First-principles data

amorphous Si72Ta28 oxynitride with 10% N / a learned potential / density: 3.708 g/cm^3 / number density: 65.82 atoms/nm³ / mean cation coordination number: 4.289
a-(SiO$_{2}$)$_{0.817}$(Al$_{2}$O$_{3}$)$_{0.095}$(Na$_{2}$O)$_{0.089}$ / r2SCAN+rVV10 (remark: a learned potential made the glass) / density: 2.350 g/cm^3 / E-modulus: 66.6 GPa / mean cation coordination number: 4.24 / average bond length: 1.810 Å / energy of formation: -2.95 eV atom⁻¹
a-(Nb$_{2}$O$_{5}$)$_{0.242}$(WO$_{3}$)$_{0.062}$(TeO$_{2}$)$_{0.696}$ / r2SCAN+rVV10 (remark: a learned potential made the glass) / density: 5.062 g/cm^3 / E-modulus: 53.6 GPa / mean cation coordination number: 4.69 / average bond length: 1.953 Å / energy of formation: -1.90 eV atom⁻¹
amorphous Sb9Si8Te63.1Se19.9 / a learned potential / density: 5.223 g/cm^3 / number density: 28.74 atoms/nm³ / mean number of nearest neighbours per atom: 2.554
amorphous Hf92La8 oxide / r2SCAN+rVV10 (remark: a learned potential made the glass) / density: 9.317 g/cm^3 / E-modulus: 151 GPa / mean cation coordination number: 6.67 / average bond length: 2.151 Å / energy of formation: -3.74 eV atom⁻¹
a-(In$_{2}$O$_{3}$)$_{0.786}$(ZnO)$_{0.214}$ / r2SCAN+rVV10 (remark: a learned potential made the glass) / density: 6.822 g/cm^3 / E-modulus: 108 GPa / mean cation coordination number: 5.50 / average bond length: 2.148 Å / energy of formation: -1.75 eV atom⁻¹
a-AlO$_{0.913}$N$_{0.391}$ / r2SCAN+rVV10 (remark: a learned potential made the glass) / density: 3.106 g/cm^3 / E-modulus: 185 GPa / mean cation coordination number: 4.27 / average bond length: 1.830 Å / energy of formation: -2.60 eV atom⁻¹
a-(In$_{2}$O$_{3}$)$_{0.495}$(Ga$_{2}$O$_{3}$)$_{0.339}$(HfO$_{2}$)$_{0.165}$ / r2SCAN+rVV10 (remark: a learned potential made the glass) / density: 6.612 g/cm^3 / E-modulus: 115 GPa / mean cation coordination number: 5.32 / average bond length: 2.069 Å / energy of formation: -2.06 eV atom⁻¹
a-Si$_{0.73}$Al$_{0.27}$O$_{1.032}$N$_{0.556}$ / r2SCAN+rVV10 (remark: a learned potential made the glass) / density: 2.826 g/cm^3 / E-modulus: 152 GPa / mean cation coordination number: 4.05 / average bond length: 1.720 Å / energy of formation: -2.26 eV atom⁻¹
a-(SiO$_{2}$)$_{0.5}$(BaO)$_{0.34}$(ZrO$_{2}$)$_{0.16}$ / r2SCAN+rVV10 (remark: a learned potential made the glass) / density: 4.085 g/cm^3 / E-modulus: 56.0 GPa / mean cation coordination number: 5.60 / average bond length: 2.272 Å / energy of formation: -3.24 eV atom⁻¹
amorphous hafnium yttrium oxynitride (Y/(Hf+Y) = 0.33, N/(N+O) = 0.28) / r2SCAN+rVV10 (remark: a learned potential made the glass) / density: 8.165 g/cm^3 / E-modulus: 137 GPa / mean cation coordination number: 5.99 / average bond length: 2.186 Å / energy of formation: -3.17 eV atom⁻¹
a-(ZnO)$_{0.66}$(SiO$_{2}$)$_{0.17}$(WO$_{3}$)$_{0.11}$(SnO$_{2}$)$_{0.06}$ / r2SCAN+rVV10 (remark: a learned potential made the glass) / density: 5.353 g/cm^3 / E-modulus: 81.5 GPa / mean cation coordination number: 4.52 / average bond length: 1.927 Å / energy of formation: -2.01 eV atom⁻¹
a-Ga$_{11.5}$As$_{39}$Se$_{49.5}$ / a learned potential / density: 4.463 g/cm^3 / number density: 35.21 atoms/nm³ / mean number of nearest neighbours per atom: 2.706
a-(SnO$_{2}$)$_{0.718}$(ZnO)$_{0.256}$(In$_{2}$O$_{3}$)$_{0.026}$ / r2SCAN+rVV10 (remark: a learned potential made the glass) / density: 6.478 g/cm^3 / E-modulus: 123 GPa / mean cation coordination number: 5.47 / average bond length: 2.053 Å / energy of formation: -1.73 eV atom⁻¹
amorphous Ge9Se70Te21 / r2SCAN+rVV10 (remark: a learned potential made the glass) / density: 4.620 g/cm^3 / E-modulus: 14.2 GPa / mean number of nearest neighbours: 2.25 / average bond length: 2.473 Å / energy of formation: 0.0147 eV atom⁻¹
a-Ge$_{10}$Te$_{77}$Se$_{13}$ / r2SCAN+rVV10 (remark: a learned potential made the glass) / density: 5.387 g/cm^3 / E-modulus: 18.3 GPa / mean number of nearest neighbours: 2.34 / average bond length: 2.706 Å / energy of formation: 0.0639 eV atom⁻¹